DFT results

According to SevenNet-0 (machine-learned potential), the (100) surface of Sc2AlSi2 (P4/mbm) (13.1 Å film) has a surface energy of 1.35 J/m^2.

According to MACE-MPA-0 (machine-learned potential), LuCuO3 (Pnma) (remark: without LO-TO splitting) has a highest optical phonon frequency at Γ of 593 cm⁻¹.

According to LDA, the (101) surface of Sn4SbAs2 (I-42m) (5.2 Å film) (remark: doubtful: it includes the strain energy of another functional's geometry) has a surface energy of 0.62 J/m^2.

According to WC, Au substituting for Pt (site 2 of 2) in Pt2Cu4Al9 (R3) (1 in 4) (remark: doubtful: it includes the strain energy of another functional's geometry) has an energy of substitution of 1.81 eV.

At the r²SCAN level, Ni$_2$CoV$_3$Si$_3$ (#156) shows an atomic volume of 13.4 Å^3/atom.

According to r²SCAN, neutral antisite C on the N sublattice (site 1 of 3) in V$_2$Ta$_2$CN$_3$ (#156) (32-atom host supercell) has an average outward movement of the atoms coordinating the defect site of 0.023 Å and a maximum change in position of a host atom of 0.154 Å.

According to PBEsol, Co$_2$RuTa (#139) has a lowest zone-center optical phonon frequency (negative if imaginary) of 164.2 cm⁻¹.

At the r²SCAN level, a neutral C interstitial in Mg6GaSn (P4/mmm) (32-atom cell, from the pure elements) shows a ΔE$_f$ of 0.29 eV.

According to optB88-vdW, a (110) slab of BiAuSr$_2$ (~8 Å thick, outermost Bi replaced by As) has an electron affinity (EA) of 3.00 eV.

At the HSE06+D3(BJ) level, NbHf$_3$S$_8$ (#164) shows a near-Fermi-level density of states (DOS, window half-width ≈ 0.4 eV) of 0.160 states/eV per atom.

At the HSE06 level, an As atom occupying a N lattice site in Zr$_3$MgN (#47) (1 of 6 replaced) shows a near-Fermi-level density of states (DOS, window half-width ≈ 0.4 eV) of 0.470 states/eV per atom.

At the r2SCAN+rVV10 level, an In atom occupying a Mo lattice site (site 2 of 2) in Mo$_2$WZrS$_8$ (#156) (1 of 8 replaced) shows an energy of substitution of 4.67 eV.

According to LDA, Ni$_4$Pt$_7$CoFe$_2$ (#99) (remark: doubtful: it includes the strain energy of another functional's geometry) has a formation energy per atom of -0.09 eV per atom.

According to HSE06, TeO$_2$ (010) (#43) (slab thickness = 10.6 Å) has a VBM depth below vacuum of 6.72 eV.

At the MACE-MPA-0 (machine-learned potential) level, a neutral Ni-on-Al antisite (next to 10 Al and 2 Ni) in NiAl3 (Pmmm) (32-atom cell, Ni-rich) (remark: doubtful: it relaxed to a cell whose proportions differ from the given one's by over 8%) shows a ΔE$_f$ of -1.56 eV.

According to PET-OMat-S (machine-learned potential), Al$_4$Ni$_2$CoFeIr$_4$Zr$_4$ (#121) has a bulk elastic modulus of 178 GPa.

According to r²SCAN, a neutral Al-on-Mg antisite (next to 11 Al and 1 Mg) in Mg3Al13 (Amm2) (32-atom cell) (remark: doubtful: the k-mesh, or the interpolation on it, may be too coarse) has a near-Fermi-level density of states (DOS, window half-width ≈ 0.4 eV) of 0.320 states/eV per atom.

According to r²SCAN, V$_4$SiSe$_8$ (001) (#216) (slab thickness = 14.9 Å) has a near-Fermi-level density of states (DOS, window half-width ≈ 0.2 eV) of 0.125 states/eV per atom, a near-E$_F$ spin polarization of -11.57 % and a largest local magnetic moment (spin contribution) of 2.067 μ_B.

In experiments on bulk Bi2Te2Se (R-3m), the band gap is 0.29 eV (maximum of Bi2Te3-Bi2Se3 solid solutions, near this composition). At the LDA level, Bi$_2$Te$_2$Se (010) (#11) (slab thickness = 10.8 Å) (remark: doubtful: the cell's symmetry or starting geometry may have kept it from a lower structure) shows a calculated minimum direct energy gap of 0.286 eV.

According to PBEsol, Sn$_2$Pb$_2$SeTe$_3$ (#8) has an atomic volume of 31.0 Å^3/atom.

At the r²SCAN level, a neutral Sc vacancy defect (site 2 of 6) in GaSc$_6$YN$_8$ (#25) (32-atom cell, chemical potentials of the pure elements) shows a ΔE$_f$ of 9.99 eV.

According to SevenNet-l3i5 (machine-learned potential), Bi$_2$Zn$_2$Ca (#164) has a lowest zone-center optical phonon frequency (negative if imaginary) of 30.39 cm⁻¹.

At the PBEsol level, a neutral interstitial F atom in GaIn$_4$N$_5$ (#160) (30-atom host supercell) shows a cell spin magnetic moment of 0.957 μ_B and a largest local magnetic moment (spin contribution) of 0.592 μ_B.

At the MACE-MPA-0 (machine-learned potential) level, PtMo$_2$Ti$_3$ (010) (#65) (slab thickness = 13.2 Å) shows a surface energy of 1.95 J/m^2.

At the HISS level, a Co atom occupying a Fe lattice site in FeSc$_3$Si$_3$ (#12) (1 of 6 replaced) shows a near-Fermi-level density of states (DOS, window half-width ≈ 0.4 eV) of 0.379 states/eV per atom.

According to r²SCAN, RuMoNb$_3$ (110) (#63) (slab thickness = 8.7 Å) has a calculated energy gap of 0.00 eV.

According to r²SCAN, AlAu (001) (#129) (slab thickness = 5.3 Å) (remark: doubtful) has a near-Fermi-level density of states (DOS, window half-width ≈ 0.2 eV) of 0.272 states/eV per atom.

At the r2SCAN+D3(BJ) level, an Y atom occupying a Hf lattice site in TiHfTe$_4$ (#10) (1 of 4 replaced) shows a near-Fermi-level density of states (DOS, window half-width ≈ 0.4 eV) of 0.276 states/eV per atom.

At the PBEsol level, a neutral S vacancy defect (next to 2 Cd and 4 Sn) in SnCd$_4$S$_5$ (#139) (50-atom cell, chemical potentials of the pure elements) shows a ΔE$_f$ of 1.25 eV.

At the HSE06 level, the (010) surface of TaNbWSi6 (Fmm2) (8.0 Å film) shows an E$_{vac}$ − E$_F$ of 4.29 eV.

At the r2SCAN+D3(BJ)-ATM level, Sc3Ir2Zn (P4/mmm) shows a formation energy per atom of -0.93 eV per atom.

At the PBEsol level, AlCo$_8$ (#139) shows a formation energy per atom of -0.09 eV per atom.